With rVV10, we obtain for BiSrSe2F (P4/nmm, no. 129) a hole mass (harmonic mean over directions) of 0.308 m_e.
Calculations on the (100) surface of WTi3C4 (I4/mmm) (4.3 Å film) with PBEsol yield a surface energy of 1.94 J/m2.
Calculations on the (11-20) surface of InMnGaF6 (P312) (8.1 Å film) with PBEsol yield a magnetic moment of 0.56 μB/atom.
Calculations on As9Se2S4 (P-1, no. 2) with rev-vdW-DF2 (remark: doubtful: a label or description may not fit the structure that was computed) yield an energy of mixing from As3Se2 and As3S2 in the R-3m structure of 1.918 meV/atom.
With PBEsol+SOC, we obtain for the point defect Nb_Zn in B1 ZnO (1 out of 16) (remark: doubtful: the moment doesn't fit the electron count, so bands are partly filled on this k-mesh) a net spin moment of the cell of 2.034 μB, a largest spin moment on one atom of 1.462 μB and a largest orbital moment on one atom, in size of 0.405 μB.
With LDA, we obtain for ordered AlAs0.25P0.75 (Pm-3m, no. 221) a bulk modulus of 104 GPa.
Calculations on a (110)-oriented surface of Pt3Co (Pmmm, no. 47) (film 4.4 angstroms in thickness) with vdW-DF yield a largest spin moment on one atom of 2.079 μB.
Calculations on a vanadium-on-titanium substitution in TiNb3C2Ge2 (P3m1, no. 156) (1 out of 4) with r2SCAN+SOC (remark: doubtful: it includes the strain energy of another functional's geometry) yield a substitution energy of 0.84 eV.